Simulation summary

formula  space group  theory  result
tetragonal BaSrCaMg  P4mm  r2SCAN meta-GGA  C11 24.1 GPa; C12 8.1 GPa; C13 13.9 GPa; C33 16.1 GPa; C44 14.4 GPa; C66 13.1 GPa
Na3GdBr6  P21/c  r2SCAN+rVV10  C46 -0.2 GPa
tetragonal TaRu3Si2  P4/mmm  r2SCAN meta-GGA  C11 462 GPa; C12 165 GPa; C13 207 GPa; C33 415 GPa; C44 87.9 GPa; C66 84.8 GPa
monoclinic Ti2V2N3  C2/m  r2SCAN meta-GGA  C11 371 GPa; C12 135 GPa; C13 203 GPa; C22 458 GPa; C23 102 GPa; C33 413 GPa
triclinic NiV2Te2O10  P-1  r2SCAN+U  C44 62.9 GPa; C55 59.4 GPa; C66 46.9 GPa; C14 14.9 GPa; C15 0.2 GPa; C16 -0.8 GPa
monoclinic Li2CrCl4  C2/m  r2SCAN+U  C11 38.5 GPa; C12 16.8 GPa; C13 10.1 GPa; C22 51.3 GPa; C23 16.9 GPa; C33 48.3 GPa
ulexite (NaCaB5O6(OH)6·5H2O)  -  r2SCAN+rVV10  C24 -6.4 GPa; C25 1.2 GPa; C26 4.9 GPa; C34 -1.1 GPa; C35 0.5 GPa; C36 4.0 GPa
orthorhombic TmWC2  Pnma  r2SCAN meta-GGA  C44 129 GPa; C55 147 GPa; C66 132 GPa